r2SCAN meta-GGA gives the (20-1) surface of Ba2MgB2S6 (No. 12) (S-terminated, with B beneath, from the bulk band edges) a valence band maximum below the vacuum level of 6.39 eV.
HSE06 hybrid DFT gives the (100) surface of half-Heusler ScNiSb (terminated by half a layer of Ni, with ScSb beneath, from the bulk band edges) a valence band maximum below the vacuum level of 3.74 eV.
HSE06 hybrid DFT gives the (10-10) surface of CsNiI3 (No. 194) (Cs-terminated, with I beneath, from the bulk band edges) a valence band maximum below the vacuum level of 5.49 eV.
HSE06 hybrid DFT gives the (111) surface of antifluorite potassium chloroplatinate (KCl3-terminated, with Pt beneath, from the bulk band edges) a valence band maximum below the vacuum level of 7.71 eV.
r2SCAN meta-GGA gives the (100) surface of Ga(SO4)F (P-1) (ending in half a plane of O over S, half a plane of O and O, from the bulk band edges) a valence band maximum below the vacuum level of 10.54 eV.
r2SCAN meta-GGA predicts that the (111) surface of Y2CuO4 (No. 64) (O-terminated, with 2 Cu beneath, from the bulk band edges) has a valence band maximum below the vacuum level of 5.76 eV.
HSE06 hybrid DFT predicts that the (10-11) surface of CaCl2·6H2O (P321) (ending in H over HO (out of HO2), H, H, O and H, from the bulk band edges) has a valence band maximum below the vacuum level of 7.45 eV.
r2SCAN+rVV10 gives the (110) surface of Hg3CdS4 (No. 121) (Hg2S2-terminated, with HgCdS2 beneath, from the bulk band edges) a valence band maximum below the vacuum level of 5.99 eV.
HSE06 hybrid DFT gives the (100) surface of ureyite (NaCrSi2O6) (terminated by half a layer of NaCr, with O beneath, from the bulk band edges) a valence band maximum below the vacuum level of 5.19 eV.
HSE06 hybrid DFT gives the (10-11) surface of CaRu2O6 (No. 162) (O-terminated, with O and Ru beneath, from the bulk band edges) a valence band maximum below the vacuum level of 7.21 eV.
r2SCAN meta-GGA gives the (001) surface of RbH2I3O9 (No. 1) (terminated by I (out of HI), with O (out of IO2) and O beneath, from the bulk band edges) a valence band maximum below the vacuum level of 5.89 eV.
HSE06 hybrid DFT predicts that the (100) surface of La3VO6 (No. 36) (terminated by half a layer of O, with La, half a layer of O and LaVO2 beneath, from the bulk band edges) has a valence band maximum below the vacuum level of 3.62 eV.
r2SCAN+rVV10 gives the (130) surface of RbLiBr2 (No. 63) (Li-terminated, with Rb beneath, from the bulk band edges) a valence band maximum below the vacuum level of 6.12 eV.
HSE06 hybrid DFT gives the (100) surface of Mg3HgS4 (No. 215) (terminated by Mg (out of MgHg), with 2 S beneath, from the bulk band edges) a valence band maximum below the vacuum level of 6.02 eV.
HSE06 hybrid DFT gives the (100) surface of Rb2WS4 (rubidium tetrathiotungstate) (No. 62) (S-terminated, with Rb beneath, from the bulk band edges) a valence band maximum below the vacuum level of 5.63 eV.
r2SCAN+rVV10 predicts that the (101) surface of KAlTe2 (No. 140) (Te-terminated, with KAl beneath, from the bulk band edges) has a valence band maximum below the vacuum level of 5.08 eV.